amorphous In-Ga-Zn oxide (In:Ga:Zn = 1:1:2), O atom (bonded to 2 In and 1 Ga; 3.40 Å from the defect) at an O vacancy holding two H (charge 0; as two H on metals; the missing O was bonded to 1 Ga and 2 Zn; nearest metals Ga at 1.9 Å, Zn at 1.9 Å, Zn at 2.1 Å, Zn at 3.1 Å and Ga at 3.3 Å); HSE06 on r2SCAN geometries (remark: such values missed their lab check; a learned potential made the glass); oxygen-17 quadrupolar coupling C_Q 5.45 MHz
cubic In2O3, complex formed by gallium incorporated on the indium sublattice and nitrogen incorporated on the oxygen sublattice (GaIn–NO), charge +2, spin 1/2, on the In site with 6 O at a mean 2.19 Å, about C1 symmetry, nucleus: Ga with 4 O at 1.91 to 2.05 Å and 1 N at 1.92 Å, part of the defect, 1.92 Å from the atom with the most spin; PBEsol on HSE06 geometries; C_Q(⁶⁹Ga) 16.1 MHz; Voronoi atomic spin population ρ 0.002 electrons
all-amorphous Al2O3-on-In3GaZn2O8 stack, O atom (bonded to 2 Al at 1.84 to 2.01 Å and 2 In at 2.06 to 2.29 Å; 4.4 Å from the defect's centre; 0.6 Å into the amorphous In3GaZn2O8 from the interface) at an O vacancy (charge +2; 1.2 Å into the amorphous Al2O3 from the interface) in a stack; PBEsol ΔSCF on HSE06 geometries (remark: atoms' shifts narrowly missed their lab check; one small model of the interface; includes a wider rearrangement of the stack); O 1s binding energy shift relative to the average inside the defect-free amorphous In3GaZn2O8 0.80 eV; initial-state term of the O 1s XPS chemical shift, measured from the mean peak position within the amorphous In3GaZn2O8 layer of the model without the defect 0.25 eV; core-hole screening part of the oxygen 1s XPS peak shift from the mean position inside the defect-free amorphous In3GaZn2O8 layer 0.55 eV
SiH2I adsorbed on Si-terminated Mo3Si(110) precovered with 7.4 Br per nm², 1.35 nm² cell; optB88-vdW//rev-vdW-DF2 (remark: the same calculation in rev-vdW-DF2 missed its lab check on clean surfaces; the layer rearranges into a higher form than its reference, and a lower one may exist; an adsorbed state may be short-lived); change in E_ads with respect to the pristine surface (positive = less strongly bound) 1.65 eV
the second intermediate in the aqueous cleavage of the B-N bond of B(NH2)2-NHB(NH2)2 (a cluster model of boron nitride) by HF with H3O⁺, 3 further explicit waters, etchant at 1 mol/L, its parts already together, associative path; at this point: adduct; ωB97M-V/SMD//B3LYP-D4; B-N WBO (bond to leaving group) 0.89; IAO partial charge of the central B 0.88 e; IAO partial charge of the leaving nitrogen atom -0.87 e; Wiberg bond index of the newly formed B–F bond 0.74
gas-phase dissociative electron attachment e⁻ + TeCl(OtBu) → Te(OtBu)⁻ + Cl; PBE0-D3(BJ)//ωB97X-D3(BJ) (remark: not checked against measurements); thermodynamic threshold energy at 0 K 0.99 eV
WN [Pm-3m], oxygen trapped by the tungsten vacancy, O with 3 W in its coordination shell, host N pushed out of the lattice sites; DFT-r2SCAN; shortest oxygen-tungsten distance 2.03 Å; off-center displacement of O from the vacancy at the nearest ideal N site 0.07 Å; distance from O to the nearest W vacancy 2.1 Å
Sb diffusion in bulk Ru; DFT-PBEsol (remark: the same calculation in r2SCAN missed its lab check); sum of migration energy and any defect formation energy 5.01 eV
HfSiO4 [I41/amd], vanadium incorporated on the hafnium sublattice, lowest-energy configuration for each charge state; DFT-r2SCAN (remark: the supercell may bias an open shell's anisotropy; not checked against measurements); minimum eigenvalue of the elastic dipole tensor P(q = -2), electron chemical potential at the VBM (positive for a defect that expands the host) 5.2 eV; middle of the three eigenvalues of the elastic dipole P, charge state q = -2, Fermi level pinned at the VBM, P > 0 for expansion 6.8 eV; largest elastic dipole eigenvalue at charge -2, Fermi energy at the valence-band maximum (positive if the lattice expands) 13.3 eV
amorphous oxide of In and Ga in the atomic ratio 2:1, In atom (neighbours O at 2.11, 2.17, 2.23, 2.26, 2.38 and 2.61 Å; H at 1.86 Å; nearest metal Ga at 3.00 Å; 1.86 Å from the defect) at an O vacancy with one H 2.6 Å away (charge -1; as H on metal; the missing O was bonded to 2 In and 1 Ga; the metals nearest to the vacant site are In at 1.4 Å, In at 1.9 Å, Ga at 2.2 Å, In at 3.4 Å and In at 3.4 Å); HSE06 on r2SCAN geometries (remark: such values missed their lab check, which had only other elements; a learned potential made the glass; metals trap two of the electrons, and in HSE06 such forms are almost never as stable as charge +1); ¹¹⁵In quadrupole coupling C_Q (eQV_zz/h) 249 MHz; η (EFG) 0.72
CoAl [Pm-3m], in shear on (123) along [-1-11], other stresses relaxed; DFT-r2SCAN; deformation energy (21% strain in shear) 124.9 meV/atom; deformation energy (24.5% strain in shear) 158.6 meV/atom; deformation energy (28% strain in shear) 192.6 meV/atom; deformation energy (31.5% strain in shear) 226.9 meV/atom; deformation energy (35% strain in shear) 260.8 meV/atom
gas-phase ion-pair formation e⁻ + GaMe3(py) → GaMe3⁻ + pyridine⁺ + e⁻, py: pyridine; PBE0-D3(BJ)//ωB97X-D3(BJ) (remark: not checked against measurements); thermodynamic threshold energy at 0 K 9.84 eV
Ta2N [P-31m], solute Na atoms, element-rich limits at μ_i = μ_i(pure element) or where a vacancy formation energy reaches zero, other compounds neglected; DFT-r2SCAN (remark: not checked against measurements); Ta-rich equilibrium activation enthalpy of interstitial diffusion, with its most stable site as the zero of energy 7.05 eV; N-rich equilibrium activation enthalpy of interstitial diffusion, with its most stable site as the zero of energy 8.60 eV
an extra Rh atom in amorphous CaMgSi2O6, charge +1, Fermi level at mid-gap, mean over cells' lowest sites; r2SCAN+rVV10 on r2SCAN geometries (remark: not checked against measurements; a learned potential made the glass); solution energy referenced to bulk Rh 2.58 eV; incorporation energy relative to an isolated Rh atom -3.21 eV
Ir adatom on Re(0001); transition-state theory on r2SCAN+rVV10 (remark: this method missed its lab check on barriers); rate constant k_hop(25 °C) per path, easiest direction 2.9 s⁻¹; rate constant k_hop(100 °C) per path, easiest direction 740 s⁻¹; rate constant k_hop(250 °C) per path, easiest direction 410000 s⁻¹; rate constant k_hop(400 °C) per path, easiest direction 1.4e+07 s⁻¹
clean (111) surface of palladium, surface Pd atom (bonded to 2 H and 9 Pd, and to Si of the adsorbate; 0.2 Å above the adsorbate-free surface's top heavy atom) beside reacted SiH4 (split into SiH (on Pd) and 3 × H (on Pd)), adsorbate coverage of 0.95 per nm²; r2SCAN+rVV10 (remark: other products may be lower); r(Pd-H) 1.86 Å; shortest Pd–Pd bond 2.78 Å; longest Pd–Pd bond length 2.88 Å; Pd–Si(ads) bond length 2.28 Å